formula, space group, theory, MLIP-only relaxed energy of the most stable alternative structure found minus that of the crystal [meV per atom]
tetragonal InTe, I4/mcm, the learned potential PET-MAD, -93